First-principles data

| Crystal | Case | Theory | Average nearest-neighbor distance ⟨dNN⟩ [Å] | Vertical distance between the top and bottom atoms [Å] | dNN between a substituted site and the rest of the film [Å] |
|---|---|---|---|---|---|
| intermetallic Ta2Al | (101) film, about 10 Å thick, with Co for the outermost Al | GGA-PBEsol | 2.550 | 8.186 | 2.463 |